DFT results

Calculations on V2SiO4 (space group Imma, orthorhombic) (double counting: following, bands: r2scan, kelvin: 600) with r2SCAN+DMFT at 600 K yield a DMFT fractional weight of one magnetic ion species in the states at the poorer gap edge of 91 %. Calculations on ZnMoO3 (space group R-3c, rhombohedral) (double counting: following, bands: r2scan, kelvin: 600) with r2SCAN+DMFT at 600 K yield a DMFT fractional weight of one magnetic ion species in the states at the poorer gap edge of 0.00 %. Calculations on CaTiO2 (space group R-3m, rhombohedral) (double counting: following, bands: r2scan, kelvin: 600) with r2SCAN+DMFT at 600 K yield a DMFT fractional weight of one magnetic ion species in the states at the poorer gap edge of 0.00 %. With r2SCAN+DMFT at 600 K, we obtain for CaTi2O4 (space group Pnma, orthorhombic) (double counting: following, bands: r2scan, kelvin: 600) a DMFT fractional weight of one magnetic ion species in the states at the poorer gap edge of 0.00 %. With PBEsol+DMFT at 600 K, we obtain for YTi3O6 (space group Ia-3, cubic) (double counting: following, bands: pbesol, kelvin: 600) a DMFT fractional weight of one magnetic ion species in the states at the poorer gap edge of 89 %. With r2SCAN+DMFT at 600 K, we obtain for Al2VSe4 (space group P-3m1, trigonal) (double counting: following, bands: r2scan, kelvin: 600) a DMFT fractional weight of one magnetic ion species in the states at the poorer gap edge of 21 %. With r2SCAN+DMFT at 600 K, we obtain for Ti2O3 (space group C2/c) (double counting: following, bands: r2scan, kelvin: 600) a DMFT fractional weight of one magnetic ion species in the states at the poorer gap edge of 0.00 %. Calculations on K2Mn3F9 (space group Cmmm, orthorhombic) (double counting: following, bands: r2scan, kelvin: 600) with r2SCAN+DMFT at 600 K yield a DMFT fractional weight of one magnetic ion species in the states at the poorer gap edge of 68 %. Calculations on CaTi4O8 (space group P-1, triclinic) with r2SCAN+DMFT at 600 K yield a DMFT fractional weight of one magnetic ion species in the states at the poorer gap edge of 56 %.